## Ta2Ti5 (space group C2/m)
r²SCAN results
average first-shell bond length around the Ti site: 2.943 Å

## Ti2N2O (space group C2/m)
r²SCAN results
average first-shell bond length around the Ti site: 2.105 Å